Calculated properties

With vdW-DF-cx, we obtain for CuAsSe4 [C2/m] a volume of 20 Å³ per atom. Calculations on orthorhombic ordered MnSe₀.₅Te₀.₅ [#59] (under biaxial strain of +3% in the (001) plane, other dimensions fixed) with PBEsol (remark: not the ground state) yield a density of states within about 0.2 eV of the Fermi level of 0.627 states/eV per atom, a spin polarisation near the Fermi level of -24.01 %, a largest spin moment on one atom of 3.953 μB, an energy relative to the unstrained cell of 12.60 meV/atom and a mean in-plane stress, positive in tension of 3.535 GPa. Calculations on monoclinic CdGeI₄ [#12] with rev-vdW-DF2 (remark: without LO-TO splitting) yield a highest zone-center phonon frequency of 158 cm⁻¹. With PBEsol, we obtain for monoclinic ScTaCoSi₂ (scandium tantalum cobalt silicide) [#12] a volume of 14 Å³ per atom. With PBEsol, we obtain for ZnLa2PbO6 [R-3] a median energy of the optical transitions of 6.741 eV. With PET-OMAD-S (machine-learned potential), we obtain for orthorhombic Nb₇C₂N₅ [#71] a volume of 11 Å³ per atom. Calculations on orthorhombic SbAs [#51] (ordered Pmma structure with 33% unlike-atom pairs) with r²SCAN+D3(BJ) (remark: doubtful) yield a density of states within about 0.4 eV of the Fermi level of 0.177 states/eV per atom. Calculations on monoclinic CsTiSe₂ (cesium titanium selenide) [#15] (under biaxial strain of -2% in the (100) plane) with HSE06 (remark: doubtful) yield a hole mass (harmonic mean over directions) of 4.291 m_e. With PBEsol, we obtain for orthorhombic LuGa₂Al₄P₇ (lutetium gallium aluminum phosphide) [#44] a hole mass (harmonic mean over directions) of 0.491 m_e. With r2SCAN, we obtain for orthorhombic AgFeSnSe₄ (silver iron tin selenide) [#74] (under biaxial strain of +2% in the (001) plane, other dimensions fixed) a density of states within about 0.4 eV of the Fermi level of 0.273 states/eV per atom, a spin polarisation near the Fermi level of -31.59 % and a largest spin moment on one atom of 1.257 μB. With PET-MAD-S 1.6+D3(BJ) (machine-learned potential), we obtain for rhombohedral NaClF₆ [#148] a formation energy of -1.2 eV per atom. Calculations on tetragonal Au₄Ge (gold germanide) [#121] with r2SCAN yield a volume of 19 Å³ per atom.